Simulation summary

At the DFT (r2SCAN) level, tetragonal Sr2GaNbO6 (211) (No. 87) shows a surface energy of 1.35 J/m^2.
According to DFT (r2SCAN), monoclinic Hf5ZrN5 (101) (No. 12) has a surface energy of 1.72 J/m^2.
At the r²SCAN+rVV10 level, the (111) surface of Y3Ni4Zn2 (Amm2) (no spin) shows a surface energy of 1.66 J/m^2.
At the r²SCAN+rVV10 level, the (114) surface of RbPb2Sn2 (I4/mmm) shows a surface energy of 0.40 J/m^2.